Relaxed structures from a DFT study of interstitial Ni at the P core of the 30° Shockley partial in InP (F-43m)

They can include metastable forms and reference structures, such as a clean host or a free molecule. Learned potentials proposed many of the starting structures, and made any amorphous part.

The defect in the dipole's cell (In288NiP288, charge +2), relaxed in r2SCAN:
577
Lattice="22.3452 -20.4671 0.9988 21.172 20.4671 -0.9253 0 0 16.707" pbc="T T T"
P 13.009 9.786 -0.403
P 27.514 9.78 -0.251
In 15.436 10.627 -0.279
In 29.907 10.648 -0.337
P 15.466 13.194 -0.259
P 17.899 6.39 -0.226
P 25.145 6.374 -0.187
In 20.316 7.228 -0.188
In 27.544 7.228 -0.245
P 20.287 9.784 -0.206
In 22.699 10.63 -0.2
P 22.703 13.187 -0.163
In 17.892 14.037 -0.179
In 25.109 14.043 -0.196
P 22.814 2.966 -0.101
In 25.212 3.822 -0.122
P 17.963 16.599 -0.091
P 25.163 16.599 -0.115
In 20.39 17.466 -0.063
In 15.822 0.442 0.034
In 22.948 0.415 0.036
P 13.459 -0.433 0.114
In 20.709 -2.983 0.174
In 13.544 -2.99 0.289
In 27.997 -2.995 0.252
P 30.529 -7.239 0.399
P 32.972 -3.757 0.388
In 11.137 -6.52 0.48
In 32.947 -6.35 0.493
P 11.178 -3.96 0.498
Ni 10.48 -1.893 0.528
P 8.716 -7.275 0.624
In 6.394 -2.991 0.744
In 35.415 -2.972 0.831
P 6.464 -0.435 0.895
In 4.107 0.449 0.989
P 42.94 -0.441 1.088
In 40.551 0.429 1.143
P 35.648 -0.419 1.235
P 4.416 2.992 1.244
In 6.863 3.834 1.309
P 6.923 6.391 1.423
In 35.964 3.92 1.503
P 35.981 6.457 1.549
In 9.364 7.195 1.615
P 11.893 2.937 1.718
P 33.551 3.153 1.72
In 31.145 7.296 1.708
P 31.135 9.838 1.733
In 11.796 10.656 1.667
In 14.307 3.829 1.842
P 14.248 6.386 1.766
P 28.765 6.395 1.837
P 16.655 9.789 1.821
In 26.302 10.616 1.846
In 28.807 3.844 1.904
P 21.525 6.373 1.909
In 16.671 7.229 1.851
In 23.932 7.219 1.901
P 23.898 9.772 1.887
In 19.075 10.631 1.879
P 19.093 13.191 1.913
P 26.286 13.166 1.884
In 21.508 14.044 1.932
P 19.188 2.976 1.956
P 26.426 2.968 1.971
In 21.597 3.82 1.977
P 21.57 16.602 2.019
In 23.984 17.469 1.992
P 31.313 -0.456 2.079
P 24.185 -0.445 2.122
In 19.352 0.427 2.133
In 26.575 0.417 2.097
In 33.548 0.674 2.141
In 21.946 -16.618 2.241
P 9.966 -0.631 2.183
P 16.951 -0.422 2.174
In 12.249 0.437 2.191
P 19.532 -17.483 2.282
P 22.011 -14.062 2.331
In 24.429 -13.211 2.34
In 22.001 -6.392 2.341
P 21.936 -3.838 2.265
In 17.108 -2.972 2.295
In 24.346 -2.996 2.279
In 17.219 -13.177 2.389
P 24.449 -10.652 2.372
P 17.21 -10.629 2.42
In 19.621 -9.787 2.372
In 26.87 -9.812 2.42
P 19.589 -7.234 2.355
P 26.861 -7.25 2.39
In 14.755 -6.387 2.438
P 14.709 -3.833 2.394
P 29.241 -3.842 2.371
In 31.662 -2.992 2.427
In 29.281 -6.409 2.467
P 31.729 -10.693 2.564
In 12.374 -9.796 2.552
P 12.35 -7.24 2.587
P 34.164 -7.23 2.606
In 7.511 -6.468 2.739
In 36.599 -6.418 2.821
P 7.49 -3.926 2.826
In 9.873 -3.135 2.757
P 36.66 -3.85 2.903
In 7.769 0.449 2.929
In 39.109 -3.019 3.004
P 2.976 -0.438 3.09
In 0.586 0.433 3.143
P 39.362 -0.465 3.22
In 37.002 0.413 3.295
P 8.111 2.955 3.402
P 37.118 2.977 3.551
In 10.582 3.722 3.745
P 10.582 6.307 3.73
In 34.781 7.288 3.651
In 32.346 4.006 3.814
P 32.353 6.522 3.799
In 13 7.205 3.836
P 13.007 9.781 3.776
In 29.924 10.644 3.841
In 27.551 7.237 3.93
P 27.523 9.788 3.925
In 15.431 10.628 3.901
P 15.457 13.196 3.922
P 15.535 2.969 3.968
P 30.022 2.983 3.984
In 17.957 3.819 4.029
P 17.89 6.376 3.952
P 25.153 6.376 3.988
In 20.307 7.221 3.99
P 20.284 9.779 3.97
In 22.696 10.629 3.978
P 22.705 13.187 4.014
In 17.883 14.035 4.003
In 25.112 14.044 3.987
P 22.82 2.968 4.073
In 25.215 3.823 4.053
P 17.946 16.596 4.098
P 25.154 16.604 4.074
In 20.37 17.461 4.116
P 27.741 -0.46 4.22
P 20.595 -0.437 4.209
In 15.709 0.427 4.249
In 22.987 0.418 4.203
In 30.1 0.423 4.163
P 23.132 -17.477 4.328
In 25.557 -16.617 4.335
In 20.727 -2.988 4.348
In 18.347 -16.613 4.382
P 25.631 -14.059 4.432
In 20.811 -13.203 4.424
P 23.213 -7.244 4.436
In 18.384 -6.39 4.444
P 18.326 -3.838 4.375
P 25.571 -3.85 4.385
In 27.986 -3.008 4.433
P 13.288 -0.43 4.386
P 18.399 -14.057 4.464
In 28.056 -13.214 4.502
P 28.09 -10.651 4.521
P 20.82 -10.646 4.458
In 16.008 -9.79 4.518
In 23.235 -9.801 4.456
P 15.978 -7.241 4.506
In 25.631 -6.408 4.467
In 13.513 -2.973 4.478
P 13.603 -10.641 4.606
In 30.518 -9.813 4.632
P 30.53 -7.235 4.575
P 32.984 -3.759 4.564
In 11.133 -6.425 4.699
In 32.95 -6.352 4.669
P 8.736 -7.275 4.809
P 11.133 -3.856 4.789
In 6.385 -3.005 4.947
In 35.442 -3.007 4.993
P 6.658 -0.446 5.065
In 4.24 0.434 5.162
P 42.88 -0.445 5.278
In 40.5 0.433 5.348
In 33.549 0.667 5.325
P 35.786 -0.467 5.386
P 4.432 2.986 5.418
In 6.871 3.829 5.482
P 6.927 6.388 5.594
In 35.977 3.917 5.651
P 35.984 6.453 5.724
In 9.363 7.2 5.787
In 11.795 10.658 5.844
P 11.84 2.88 5.918
P 33.572 3.129 5.857
P 14.231 6.353 5.945
In 31.14 7.294 5.912
P 31.136 9.83 5.92
In 14.275 3.787 6.028
P 28.76 6.394 6.015
In 16.656 7.21 6.027
P 16.648 9.773 5.995
In 26.307 10.62 6.022
P 19.198 2.975 6.129
P 26.422 2.966 6.149
In 28.801 3.844 6.058
P 21.529 6.376 6.083
In 23.936 7.222 6.074
P 23.902 9.775 6.062
In 19.069 10.62 6.055
P 19.089 13.18 6.087
P 26.297 13.172 6.062
In 21.503 14.038 6.107
P 31.439 -0.411 6.229
In 21.605 3.823 6.151
P 21.556 16.597 6.193
In 23.962 17.474 6.17
P 17.005 -0.44 6.292
P 24.173 -0.447 6.316
In 19.39 0.427 6.278
In 26.558 0.416 6.303
In 21.934 -16.612 6.422
P 21.936 -3.84 6.449
P 19.519 -17.479 6.464
P 22.004 -14.057 6.508
In 24.422 -13.202 6.518
P 24.448 -10.644 6.549
P 19.589 -7.236 6.536
In 22 -6.394 6.52
P 14.734 -3.864 6.535
P 29.256 -3.828 6.545
In 17.124 -2.99 6.458
In 24.345 -2.998 6.459
In 12.114 0.395 6.549
In 17.221 -13.179 6.564
P 17.21 -10.631 6.601
In 19.621 -9.789 6.551
In 26.87 -9.804 6.6
P 26.865 -7.241 6.567
In 14.774 -6.415 6.603
In 29.288 -6.397 6.644
In 31.677 -2.957 6.593
P 31.728 -10.69 6.739
In 12.388 -9.847 6.707
P 12.387 -7.31 6.717
P 34.162 -7.229 6.785
In 7.526 -6.457 6.913
In 9.925 -3.112 6.946
In 36.594 -6.413 7.006
P 7.526 -3.912 7.011
P 36.644 -3.843 7.101
In 39.088 -3.001 7.188
P 2.971 -0.432 7.211
In 0.586 0.439 7.28
In 7.67 0.444 7.259
P 39.28 -0.441 7.423
In 36.905 0.478 7.53
P 8.087 2.963 7.587
P 9.932 -0.632 7.742
P 37.099 3.02 7.74
In 34.777 7.274 7.833
In 10.562 3.737 7.936
P 10.575 6.317 7.905
In 32.354 3.905 7.971
P 32.367 6.448 7.97
In 12.997 7.206 8.011
P 13.006 9.781 7.95
In 29.91 10.639 8.017
P 15.562 2.972 8.138
P 17.897 6.386 8.127
In 27.543 7.226 8.109
P 20.284 9.78 8.147
P 27.515 9.777 8.102
In 15.432 10.623 8.075
P 15.462 13.19 8.095
P 30.002 2.999 8.156
In 17.974 3.833 8.199
In 25.214 3.822 8.231
P 25.145 6.374 8.166
In 20.314 7.225 8.165
In 22.696 10.626 8.154
P 22.697 13.182 8.19
In 17.886 14.035 8.175
In 25.102 14.034 8.159
P 25.125 16.588 8.243
In 30.187 0.464 8.289
P 22.817 2.966 8.252
P 17.951 16.597 8.263
In 20.373 17.467 8.292
P 20.566 -0.435 8.397
P 27.81 -0.444 8.384
In 15.872 0.441 8.383
In 22.961 0.415 8.389
P 23.133 -17.474 8.499
In 25.558 -16.612 8.504
In 20.721 -2.986 8.527
P 13.535 -0.487 8.473
In 18.343 -16.607 8.566
P 18.396 -14.052 8.645
P 25.63 -14.056 8.603
In 20.809 -13.2 8.604
P 20.821 -10.644 8.637
In 23.236 -9.798 8.636
P 23.218 -7.241 8.614
In 18.38 -6.392 8.626
In 25.635 -6.401 8.644
P 18.318 -3.838 8.557
P 25.581 -3.842 8.562
In 13.562 -3.038 8.639
In 27.996 -2.996 8.605
In 28.059 -13.222 8.677
P 28.09 -10.656 8.697
In 16 -9.796 8.699
P 15.974 -7.244 8.693
P 32.971 -3.756 8.742
P 13.595 -10.651 8.795
In 30.516 -9.813 8.808
P 30.527 -7.236 8.752
In 11.181 -6.58 8.835
In 32.946 -6.348 8.846
P 11.244 -4.068 8.851
P 8.741 -7.289 8.979
In 6.343 -3.01 9.105
In 35.415 -2.971 9.185
P 6.386 -0.449 9.25
P 42.922 -0.44 9.445
In 4.053 0.469 9.355
In 40.537 0.431 9.497
P 35.65 -0.418 9.589
P 4.407 3.002 9.601
In 6.864 3.827 9.67
P 6.922 6.385 9.779
In 35.964 3.918 9.861
P 35.981 6.454 9.913
P 9.978 -0.641 9.989
In 9.36 7.2 9.968
In 11.795 10.657 10.02
P 11.898 2.921 10.062
P 33.55 3.151 10.076
P 14.248 6.38 10.116
In 31.144 7.285 10.06
P 31.138 9.823 10.085
In 14.31 3.822 10.194
P 28.763 6.39 10.191
In 16.671 7.226 10.204
P 16.653 9.785 10.174
P 23.905 9.779 10.239
In 19.073 10.628 10.232
In 26.31 10.627 10.197
P 26.306 13.181 10.231
P 19.195 2.976 10.308
P 26.425 2.966 10.324
In 21.603 3.823 10.329
In 28.807 3.839 10.258
P 21.529 6.377 10.261
In 23.936 7.224 10.255
P 19.088 13.188 10.266
In 21.502 14.041 10.285
In 23.959 17.469 10.347
P 31.313 -0.456 10.434
P 21.551 16.599 10.373
P 16.984 -0.431 10.519
P 24.187 -0.445 10.481
In 12.256 0.409 10.464
In 19.376 0.429 10.486
In 26.576 0.416 10.452
In 33.549 0.673 10.497
P 19.525 -17.48 10.637
In 21.938 -16.614 10.597
P 21.938 -3.838 10.624
In 17.125 -2.982 10.646
In 24.348 -2.997 10.635
P 22.005 -14.058 10.685
In 17.218 -13.179 10.746
In 24.424 -13.208 10.696
P 24.446 -10.649 10.727
In 19.62 -9.788 10.729
P 19.591 -7.236 10.715
P 26.859 -7.247 10.745
In 22.002 -6.393 10.697
P 14.736 -3.86 10.743
P 29.24 -3.842 10.725
P 17.209 -10.631 10.781
In 26.867 -9.809 10.776
In 14.771 -6.412 10.792
In 29.28 -6.408 10.822
In 9.963 -3.112 10.81
In 31.662 -2.992 10.781
P 31.726 -10.69 10.916
In 12.388 -9.845 10.907
P 12.384 -7.307 10.936
P 34.163 -7.23 10.959
In 7.534 -6.437 11.074
P 7.56 -3.887 11.141
In 36.597 -6.418 11.174
In 7.816 0.42 11.181
P 36.657 -3.85 11.257
In 39.106 -3.019 11.361
P 2.942 -0.44 11.448
In 0.561 0.438 11.502
P 39.36 -0.465 11.579
In 37 0.413 11.654
P 8.144 2.924 11.738
P 37.116 2.977 11.911
In 34.782 7.287 12.018
In 10.604 3.732 12.09
P 10.587 6.314 12.076
P 13.008 9.785 12.127
In 32.346 4.006 12.17
P 32.353 6.522 12.155
In 13.005 7.21 12.186
In 29.924 10.643 12.185
P 15.544 2.976 12.317
P 30.022 2.983 12.339
P 17.894 6.379 12.305
P 25.153 6.376 12.341
In 20.311 7.224 12.343
In 27.551 7.237 12.282
P 20.287 9.781 12.322
P 27.523 9.787 12.277
In 15.433 10.63 12.253
In 22.699 10.632 12.329
P 15.457 13.198 12.275
In 25.116 14.048 12.328
P 22.82 2.968 12.427
In 17.965 3.823 12.379
In 25.215 3.823 12.407
P 22.709 13.19 12.363
In 17.884 14.035 12.358
P 25.164 16.608 12.406
In 30.1 0.423 12.518
P 17.945 16.596 12.454
In 20.37 17.461 12.476
P 27.741 -0.46 12.577
P 13.302 -0.443 12.645
P 20.594 -0.435 12.572
In 15.717 0.433 12.565
In 22.986 0.419 12.561
P 23.126 -17.474 12.682
In 18.345 -16.612 12.74
In 25.552 -16.611 12.693
P 18.326 -3.837 12.737
P 25.571 -3.849 12.742
In 20.728 -2.987 12.705
P 18.397 -14.056 12.822
P 25.628 -14.055 12.787
In 20.809 -13.201 12.782
P 20.819 -10.645 12.816
In 23.234 -9.8 12.813
P 23.213 -7.243 12.793
In 18.385 -6.389 12.805
In 25.63 -6.406 12.823
In 13.518 -2.987 12.807
In 27.986 -3.007 12.789
In 28.055 -13.215 12.857
P 28.09 -10.651 12.874
In 16.008 -9.789 12.879
P 15.979 -7.24 12.876
P 30.529 -7.235 12.929
P 11.127 -3.865 12.95
P 32.983 -3.759 12.919
P 13.604 -10.643 12.984
In 30.518 -9.813 12.987
In 11.135 -6.433 12.989
In 32.949 -6.352 13.023
P 8.737 -7.275 13.146
In 6.394 -2.987 13.25
In 35.441 -3.008 13.348
P 6.687 -0.432 13.357
In 4.261 0.431 13.48
P 42.878 -0.446 13.643
P 35.785 -0.468 13.743
In 40.499 0.433 13.708
In 33.549 0.668 13.683
P 4.442 2.983 13.763
In 6.887 3.812 13.818
P 6.934 6.376 13.939
In 35.977 3.919 14.011
P 35.985 6.456 14.089
In 9.368 7.196 14.14
P 33.572 3.13 14.214
In 11.797 10.658 14.197
P 11.871 2.923 14.251
P 14.243 6.375 14.296
In 31.141 7.304 14.265
P 16.655 9.784 14.348
P 31.133 9.843 14.272
In 14.296 3.814 14.379
In 28.801 3.848 14.412
P 21.527 6.374 14.437
P 28.761 6.399 14.368
In 16.667 7.223 14.38
In 23.934 7.219 14.428
P 23.897 9.771 14.415
In 19.075 10.627 14.408
In 26.301 10.612 14.373
P 19.097 13.187 14.44
P 26.282 13.162 14.41
P 19.195 2.977 14.484
P 26.422 2.968 14.503
In 21.602 3.821 14.505
In 21.512 14.043 14.459
P 21.577 16.601 14.544
In 23.99 17.475 14.518
P 16.971 -0.427 14.644
P 31.439 -0.41 14.584
In 19.366 0.428 14.632
P 24.171 -0.446 14.674
In 26.556 0.417 14.658
P 19.519 -17.479 14.819
In 21.935 -16.613 14.779
P 21.934 -3.838 14.807
In 17.109 -2.976 14.81
In 24.343 -2.997 14.816
In 12.139 0.42 14.76
P 22.005 -14.057 14.864
In 17.221 -13.176 14.923
In 24.423 -13.202 14.875
P 24.449 -10.644 14.903
In 19.62 -9.787 14.909
P 19.588 -7.233 14.896
P 26.867 -7.242 14.921
In 22 -6.393 14.877
P 14.712 -3.839 14.892
P 29.257 -3.829 14.899
In 31.677 -2.956 14.947
P 17.209 -10.628 14.962
In 26.871 -9.804 14.954
In 14.762 -6.392 14.96
In 29.289 -6.398 14.998
In 9.85 -3.152 15.009
P 31.73 -10.693 15.092
In 12.376 -9.803 15.066
P 12.357 -7.251 15.068
P 34.163 -7.229 15.138
In 7.507 -6.479 15.246
P 7.487 -3.94 15.324
In 36.596 -6.412 15.36
P 36.646 -3.842 15.456
In 39.091 -3.002 15.544
P 9.964 -0.655 15.559
P 3.006 -0.43 15.55
In 0.613 0.435 15.632
In 7.707 0.461 15.575
P 39.281 -0.442 15.782
In 36.907 0.476 15.886
P 8.099 2.976 15.937
P 37.102 3.017 16.095
In 34.771 7.298 16.188
In 10.577 3.733 16.281
In 32.354 3.913 16.325
P 10.582 6.317 16.258
P 32.366 6.458 16.324
In 13.001 7.211 16.364
P 15.56 2.983 16.494
P 30.003 3.004 16.509
In 30.187 0.467 16.643
In 17.971 3.837 16.554
P 27.811 -0.443 16.737
P 23.143 -17.477 16.849
P 20.548 -0.432 16.751
In 18.346 -16.608 16.921
In 25.57 -16.619 16.855
P 18.302 -3.828 16.912
P 25.582 -3.842 16.916
P 18.4 -14.053 16.999
P 25.636 -14.062 16.954
In 20.812 -13.201 16.96
In 28.065 -13.226 17.023
P 28.093 -10.66 17.047
P 20.824 -10.645 16.991
In 23.239 -9.798 16.99
P 15.96 -7.229 17.049
P 23.22 -7.241 16.968
In 18.37 -6.383 16.98
In 25.637 -6.401 16.997
In 15.995 -9.782 17.053
P 13.583 -10.62 17.151
In 30.519 -9.817 17.162
